DFT results

* Nb1 S5 Se5 W4 (Cm): rVV10 density of states within about 0.4 eV of the Fermi level 0.276 states/eV per atom
* CaPtAl, (100) film, about 7 Å thick, with Ga for the outermost Al: PBEsol work function 4.00 eV
* (0001) Cu2 Ni1 surface (P-3m1), 12.2 Å thick film: HSE06 (remark: doubtful) work function 4.71 eV
* LaNiAs2 (P4/nmm), (100) surface, 7.9 Å film: BLYP work function 3.02 eV
* Au2 Ge1 O3 (Cc): LDA (remark: doubtful: it relaxed to a cell whose proportions differ from the given one's by over 8%) calculated band gap 0.36 eV
* Sr2Ag2ZrS5 (C2/m), (010) surface, 7.7 Å film: TPSS (remark: doubtful: it includes the strain energy of another functional's geometry) surface energy 0.51 J/m²
* Mg1 Pd1 Zn1 Zr1 (F-43m): WC (remark: doubtful: it includes the strain energy of another functional's geometry) formation energy -0.52 eV per atom
* (11-20) Al1 As4 B1 Ga2 surface (R3m), 3.9 Å thick film: HSE06 calculated smallest direct gap 2.422 eV
* (100) Ir2 Mo1 surface (Pnma), 4.8 Å thick film: r²SCAN+SOC work function 4.94 eV
* Pd6NiAg (P4/mmm), neutral Ag vacancy, 32-atom cell, from the pure elements: PBEsol formation energy 1.53 eV
* (110) Ag1 Al5 Ti4 surface (P4/mmm), 4.0 Å thick film: PET-MAD-S 1.6 (machine-learned potential) surface energy 1.63 J/m²
* CaTiF5 (C2/c), Pb substituting for Ti, 25% Pb: r²SCAN mean distance from the doped site to its 6 nearest neighbours 2.421 Å, change in volume per atom -3.920 %